Calculated properties

trigonal Li₂MgS₂ (P3̄m1) by r2SCAN+rVV10 => net spin moment 0.00 μ_B/atom
hexagonal PdPtSi₃ (P6₃mc) by r2SCAN => net spin moment 0.00 μ_B/atom
orthorhombic BaBiO₂Cl (Cmcm) by r2SCAN => net spin moment 0.00 μ_B/atom
hexagonal Laves phase CeOs₂ by PBE => net spin moment 0.00 μ_B/atom
trigonal YSF (P3̄m1) by r2SCAN => net spin moment 0.00 μ_B/atom
orthorhombic LaNi (Cmcm) by r2SCAN+rVV10 => net spin moment 0.00 μ_B/atom
CsCl-type LiAl by r2SCAN+rVV10 => net spin moment 0.00 μ_B/atom
tetragonal LaCuOSe (P4/nmm) by r2SCAN+rVV10 => net spin moment 0.00 μ_B/atom
tetragonal AlSnTaO₆ (P4₂nm) by r2SCAN+rVV10 => net spin moment 0.00 μ_B/atom
rhombohedral Pt₁₇Ag₈Ge₃ (R32) by r2SCAN+rVV10 => net spin moment 0.00 μ_B/atom
α-TiNI (Pmmn) by vdW-DF3-opt2 => net spin moment 0.00 μ_B/atom
LiGaCO4 (Pnma) by PBEsol => net spin moment 0.00 μ_B/atom
tetragonal UOs₂Si₂ (I4/mmm) by r2SCAN => net spin moment 0.00 μ_B/atom
olivine-type LiScSiO₄ by r2SCAN => net spin moment 0.00 μ_B/atom
tetragonal NaPa₄ (P4/nmm) by r2SCAN => net spin moment 0.00 μ_B/atom
CaTbAl4 (P-3m1) by BEEF-vdW (remark: 4f moments left out) => net spin moment 0.00 μ_B/atom